{"compound": "CuGaSi₂P₄", "space_group": "I-42m", "method": "r2SCAN", "crystal density [g/cm³]": 3.54, "energy relative to competing phases [meV per atom]": 32, "atomisation energy per atom [eV/atom]": 4.03}
{"compound": "Cu₂TiF₆", "space_group": "P4₂/mnm", "method": "HSE06", "theoretical smallest direct gap [eV]": 1.49}
{"compound": "CaSn(PO₄)₂", "space_group": "C2/m", "method": "r2SCAN", "magnetic moment [μ_B/atom]": 0.0}
{"compound": "Bi2O3", "space_group": "I213", "system": "(110) surface", "method": "r2SCAN", "remark": "perhaps lowered by a distortion", "specific surface energy [J/m^2]": 0.2}
{"compound": "Mg₁₇V₆O₃₂(21-31) surface", "space_group": "R-3m", "method": "r2SCAN", "specific surface energy [J/m^2]": 1.3}
{"compound": "NaNdS₂", "space_group": "R-3m", "method": "r2SCAN+rVV10", "mean atomic volume [Å^3/atom]": 24}
{"compound": "RbAgTe(10-1) surface", "space_group": "P-1", "method": "r2SCAN+rVV10", "specific surface energy [J/m^2]": 0.3}
{"compound": "MgInSnAs₃(105) surface", "space_group": "Imm2", "method": "r2SCAN+rVV10", "remark": "may be polar", "specific surface energy [J/m^2]": 0.8}